First-principles data

Ru(acac)2(CO)₂/N₂H₄ thermal ALD process for Ru on Ru(0001), doses: 10 Pa for 2 s then 100 Pa for 10 s, with 5 s purges, acac: acetylacetonate
functional: a mean-field microkinetic model on r2SCAN+rVV10//rev-vdW-DF2 (worse than guessing on published processes)
remark: this model missed its lab check; the model has no sink for the precursor's carbon, so any that stays limits growth; no growth of Ru, with solid C favoured; that may be false, as this functional puts deposition too far uphill; not yet steady
net areal density of Ru atoms added per cycle at 200 °C: 0.00 atoms/nm²

thermal ALD of RuSi on Ru/Si-terminated CsCl-type RuSi(110) from Ru(acac)3, then SiH4, doses: 10 Pa for 2 s then 100 Pa for 10 s, with 5 s purges, acac: acetylacetonate
functional: a mean-field microkinetic model on optB88-vdW//rev-vdW-DF2 (worse than guessing on published processes)
remark: this model missed its lab check; the model has no sink for the precursor's carbon, so any that stays limits growth; saturation is unsure, as dense layers rebuild the surface; no growth of RuSi, with solid SiO2 favoured; that may be false, as this functional puts deposition too far uphill
net areal density of Ru atoms added per cycle at 100 °C: 0.00 atoms/nm²
net areal density of Si atoms added per cycle at 100 °C: 0.00 atoms/nm²
net areal density of Ru atoms added per cycle at 200 °C: 0.00 atoms/nm²
net areal density of Si atoms added per cycle at 200 °C: 0.00 atoms/nm²
net areal density of Ru atoms added per cycle at 300 °C: 0.00 atoms/nm²
net areal density of Si atoms added per cycle at 300 °C: 0.00 atoms/nm²